Computed values

* H2O/m-HfO2(-111) adsorption system, fluorinated surface with 18.3 fluorine atoms/nm², adsorbed without dissociation, 0.76/nm²: r2SCAN+rVV10 (remark: the surface is metastable, as it has a lower form; a bond of the surface opens) Bader charge on the adsorbate (net, positive for electron loss) 0.07 e, adsorption-induced vacuum level shift -0.34 eV
* CH2CCH on Mo(110): rev-vdW-DF2 Bader charge on the adsorbate (net) -1.24 e, work function shift on adsorption at 1 adsorbate per 1.12 nm² -0.25 eV, largest harmonic frequency of the adsorbed species 3060 1/cm
* Ru(CH2CHCHCH) on O-precovered Ru(0001) (11.8 O/nm²), lateral cell area: 1.02 nm²: rev-vdW-DF2 Bader charge on the adsorbate (net) 0.77 e, change in surface work function after adsorption -1.30 eV, largest harmonic frequency of the adsorbed species 3109 1/cm
* Mg(EtCp)2 adsorbed on α-cristobalite SiO2(101) with 4.9 single silanols per nm², adsorbed without dissociation, 0.61/nm²: r2SCAN+rVV10 Bader charge on the adsorbate (net, positive for electron loss) 0.07 e, adsorption-induced vacuum level shift 0.18 eV
* Cl adatom on SH/H-terminated Ge(100)-(2×1) (one of each per dimer, all SH on the same side of the row), coverage of 0.78 nm⁻²: r2SCAN+rVV10 (remark: a self-trapped state could be lower; the gap nearly closes, so it's sensitive to the cell and method) Bader charge on the adsorbate (net, positive for electron loss) -0.69 e, adsorption-induced vacuum level shift 0.49 eV, modulus of the adsorbate's Hirshfeld-projected spin magnetic moment 0.04 μ_B
* ring-C6 adsorbed on Rh(211), ring-C6: a ring of bare carbon atoms: rev-vdW-DF2 Bader charge on the adsorbate (net) -1.12 e, work function shift on adsorption at 1 adsorbate per 1.07 nm² 0.16 eV, largest harmonic frequency of the adsorbed species 1107 1/cm
* CH2CC adsorbed on Ir(211): rev-vdW-DF2 Bader charge on the adsorbate (net) -0.53 e, work function shift on adsorption at 1 adsorbate per 1.09 nm² -0.31 eV, largest harmonic frequency of the adsorbed species 3098 1/cm
* Si2H6 on the bare p(2×2)-reconstructed Si(100) surface with buckled dimers, adsorbed without dissociation, 0.85/nm²: r2SCAN+rVV10 (remark: at best metastable, as a reacted form is lower in r2SCAN+rVV10; some Bader basins are ill defined) Bader charge on the adsorbate (net, positive for electron loss) -0.03 e